Calculated properties

Cu6Al (R-3m), (11-20) surface, 3.9 Å film / HSE06 (remark: doubtful: it includes the strain energy of another functional's geometry) / surface energy: 1.41 J m⁻²
TaNbWSi6 (Fmm2), (100) surface, 4.6 Å film / HSE06 (remark: doubtful: it includes the strain energy of another functional's geometry) / surface energy: 2.26 J m⁻²
(100) MgCd2O3 surface (#36), 5.3 Å thick / LDA (remark: doubtful: it includes the strain energy of another functional's geometry) / surface energy: 1.13 J m⁻²
(10-10) Ca3IrAl3Si2 surface (#189), 17.8 Å thick / r2SCAN+rVV10 / surface energy: 1.25 J m⁻²
(110) La3NTeSe surface (#11), 3.8 Å thick / HSE03 (remark: doubtful: it includes the strain energy of another functional's geometry) / surface energy: 0.65 J m⁻²
(010) Fe6PdNi5 surface (#65), 5.3 Å thick / HSE06 (remark: doubtful: it includes the strain energy of another functional's geometry) / surface energy: 2.04 J m⁻²
IrCuZnGa (I-4m2), (100) surface, 7.6 Å film / PBEsol / surface energy: 1.69 J m⁻²
(010) Hf4CN surface (#65), 11.3 Å thick / PBEsol / surface energy: 2.34 J m⁻²
(101) Ta2Al surface (#140), 17.8 Å thick / r2SCAN+SOC / surface energy: 2.57 J m⁻²
gallium diiodide (GaI2) (#5), (100)-oriented surface, 20.6 Å thick / HSE06 / surface energy: 0.03 J m⁻²
(110) ordered SrMg0.5Zn0.5 surface (#225), 11.2 Å thick / SevenNet-0 (machine-learned potential) / surface energy: 0.23 J m⁻²
La5YAg4 (P4/mmm), (110) surface, 7.9 Å film / PET-MAD-S 1.6 (machine-learned potential) / surface energy: 0.82 J m⁻²
(100) Ta2NbGe2 surface (#127), 6.8 Å thick / r2SCAN / surface energy: 2.26 J m⁻²
CdGeO3 (C2/c), (001) surface, 10.5 Å film / LDA (remark: doubtful: it includes the strain energy of another functional's geometry) / surface energy: 1.05 J m⁻²
(001) ZrBi surface (#129), 18.8 Å thick / LDA (remark: doubtful: it includes the strain energy of another functional's geometry) / surface energy: 0.42 J m⁻²
(10-10) BeZn2STe2 surface (#186), 3.5 Å thick / HSE06 / surface energy: 0.19 J m⁻²
(001) RbAgS3 surface (#15), 7.0 Å thick / r2SCAN+SOC (remark: doubtful: it includes the strain energy of another functional's geometry) / surface energy: 0.13 J m⁻²
(11-20) Y4ZnC2Bi surface (#187), 5.4 Å thick / HSE06 (remark: doubtful: it includes the strain energy of another functional's geometry) / surface energy: 1.19 J m⁻²
Ti2W2C3 (C2/m), (001) surface, 10.3 Å film / r2SCAN / surface energy: 2.77 J m⁻²
(0001) Ag8Cu surface (#162), 13.9 Å thick / LDA (remark: doubtful: it includes the strain energy of another functional's geometry) / surface energy: 1.16 J m⁻²
(0001) V4Mo3 surface (#166), 12.4 Å thick / PBEsol / surface energy: 3.26 J m⁻²
BaCo2Ga5 (Immm), (100) surface, 10.1 Å film / r2SCAN / surface energy: 1.14 J m⁻²
(11-20) MgCd2ZnS4 surface (#160), 8.0 Å thick / r2SCAN+SOC (remark: doubtful: it includes the strain energy of another functional's geometry) / surface energy: 0.48 J m⁻²
Pb2STe (R3m), (11-20) surface, 10.6 Å film / HSE06 / surface energy: 0.23 J m⁻²
(110) half-Heusler HfRuSb surface, 4.4 Å thick / r2SCAN+SOC / surface energy: 1.54 J m⁻²
(001) Ba3CaMg surface (#63), 9.3 Å thick / r2SCAN / surface energy: 0.35 J m⁻²
(110) V5Cr3 surface (#123), 4.1 Å thick / r2SCAN / surface energy: 3.04 J m⁻²
(001) RbHgSbSe3 surface (#14), 4.2 Å thick / PBEsol+D3 (remark: doubtful: it includes the strain energy of another functional's geometry) / surface energy: 0.43 J m⁻²
(100) Sr2In3Bi2 surface (#12), 11.2 Å thick / rVV10 (remark: doubtful: it includes the strain energy of another functional's geometry) / surface energy: 0.43 J m⁻²
(110) MnNi2Al3 surface (#123), 7.9 Å thick / MACE-MPA-0 (machine-learned potential) / surface energy: 1.62 J m⁻²
barium zincate (BaZnO2) (#33), (100)-oriented surface, 12.6 Å thick / GAM (remark: doubtful: it includes the strain energy of another functional's geometry) / surface energy: 0.40 J m⁻²
(100) Ba4SbTe2Cl surface (#139), 10.3 Å thick / r2SCAN+D3(BJ)-ATM / surface energy: 0.37 J m⁻²